{"compound": "CaCeO7Zr2", "space_group": "Imma", "system": "biaxial ε∥ = -1.5%, (100) plane", "method": "MACE-MPA-0 (machine-learned potential)", "cell volume per atom [Å³/atom]": 13.6}
{"compound": "Co3Ga9Mg2", "space_group": "Cmcm", "method": "GGA-PBE", "cell volume per atom [Å³/atom]": 15.4}
{"compound": "Al4As3P", "space_group": "P3m1", "method": "GGA-PBE", "cell volume per atom [Å³/atom]": 22.8}
{"compound": "AlGaNP", "space_group": "Pmc21", "system": "biaxial ε∥ = -1.5%, (001) plane", "method": "SevenNet-l3i5 (machine-learned potential)", "cell volume per atom [Å³/atom]": 14.9}
{"compound": "MoS4W", "space_group": "P-6m2", "method": "rev-vdW-DF2", "cell volume per atom [Å³/atom]": 17.9}
{"compound": "Mg2O5Zn3", "space_group": "I-4m2", "method": "PET-MAD-S 1.6 (machine-learned potential)", "cell volume per atom [Å³/atom]": 11.8}
{"compound": "AlSe4Ta4Te4", "space_group": "F-43m", "method": "r²SCAN", "cell volume per atom [Å³/atom]": 25.4}
{"compound": "Ru3Si2", "space_group": "P-6m2", "method": "PET-OMat-S (machine-learned potential)", "cell volume per atom [Å³/atom]": 14.8}